Calculated properties

Crystal	Case	Functional	Remark	Result
amorphous InGaZnO_x (In/Ga/Zn molar ratio 3/1/1)	O atom (bonded to 2 In and 1 Ga; 2.34 Å from the defect) at interstitial H (charge -1; as H on metal; nearest metals Ga at 1.6 Å, Ga at 2.1 Å, Ga at 3.1 Å, In at 3.2 Å and In at 3.2 Å)	DFT (r2SCAN)	such values missed their lab check; a learned potential made the glass; usually not the lowest form at this charge	¹⁷O QCC (C_Q) 5.78 MHz; η (EFG) 0.50
polar o-Hf₀.₅Zr₀.₅O₂ with 12.5% of the cations replaced by Sb and 3.12% of the O sites left vacant as compensation	stress-free, one quasi-random Hf14Zr14Sb4O62 cell, uniform polarization reversal with oxygen crossing the cation planes, through Pbcm	DFT (LDA)	the same calculation in r2SCAN+rVV10 missed its lab check; real films switch at far lower fields	homogeneous-switching coercive field from the path's steepest slope, forward 17.5 MV/cm; intrinsic Ec from the steepest slope of the path (backward) 13.7 MV/cm